Computed values

[r2SCAN] Y8P4S3 (C2/m, no. 12): calculated band gap = 0.0 eV
[r2SCAN + SOC] C18H42N4O4 (P-1, no. 2): valence spin splitting = 0.00 meV, valence spin splitting coefficient α = 0.00 eV Å, conduction spin splitting = 0.00 meV, conduction spin splitting coefficient α = 0.00 eV Å
[HSE06] phosphorus(V) fluoride (PF5) (P63/mmc, no. 194): calculated band gap = 10.1 eV
[r2SCAN] SrCoIn4 intermetallic (Cmcm, no. 63): mean Bader basin volume (Sr) = 19.8 Å³, mean Bader basin volume (Co) = 17.4 Å³, mean Bader basin volume (In) = 26.7 Å³
[r2SCAN] NiIr2Ge4 (nickel iridium germanide) (C2/m, no. 12): reflectance (450 nm) = 46 %, reflectance (550 nm) = 50 %, reflectance (633 nm) = 51 %, reflectance (650 nm) = 51 %
[r2SCAN] LiCmMo2O8 (I-4, no. 82): hole mass (in the ab plane) = 13 m_e, hole mass (along c) = 36 m_e
[r2SCAN] SrYAlS4 (P21/m): electron mass (at 10° from [10−1]) = 0.45 m_e, electron mass (along b) = 0.64 m_e, electron mass (at 22° from the normal to the bc plane) = 0.71 m_e
[r2SCAN+rVV10] K2AcSbTe4 (P2/m): formation energy = -1.2 eV/atom
[r2SCAN+rVV10] HfZr2Se6 (hafnium zirconium selenide) (P-3m1, no. 164): electrons per atom (filled shells, Hf 5d) = 2.6, electrons per atom (filled shells, Zr 4d) = 2.7, electrons per atom (filled shells, Se 4p) = 4.5, band centre from the valence band top (filled shells, Se 4p) = -2.56 eV
[HSE06] Na2CdTiO4 (sodium cadmium titanium oxide) (I-4, no. 82): calculated band gap = 4.3 eV
[r2SCAN] Ca3Cu2Al2 intermetallic (Pbcm, no. 57): volume = 23 Å³/atom
[r2SCAN] Ni6CuSb (nickel copper antimonide) (P-6m2, no. 187): states at the Fermi level per eV per atom of its element (Ni 3d) = 0.88, states at the Fermi level per eV per atom of its element (Cu 3d) = 0.24, states at the Fermi level per eV per atom of its element (Sb 5s) = 0.048, states at the Fermi level per eV per atom of its element (Sb 5p) = 0.17
[r2SCAN+rVV10] Ca2MgSb2 (calcium magnesium antimonide) (Cmc21, no. 36): mean electron effective mass = 0.32 m_e
[r2SCAN + SOC] SrCoIO6 (P312, no. 149): valence spin splitting = 61 meV, conduction spin splitting = 11 meV
[r2SCAN] Ca2Zn6Sn (P-3m1): shear modulus = 18.4 GPa, Young's modulus = 49.9 GPa, Poisson ratio = 0.36, density = 5.62 g/cm³, hydrostatic bulk modulus = 58.9 GPa, universal anisotropy index = 4.4
[r2SCAN+U] Sr3Ca5Mn8O23 (strontium calcium manganese oxide) (Pm, no. 6): formation energy = -2.5 eV/atom